First-principles data

- triclinic K2MgH4Cr2O10 (space group No. 2), arsenic substitutional on oxygen (site 3 of 5), 1/20 substitution: PBE0 calculated energy separation between the highest filled and lowest empty states 2.178 eV, net μ_spin per cell 1 μB, largest local spin magnetic moment μ_spin 0.240 μB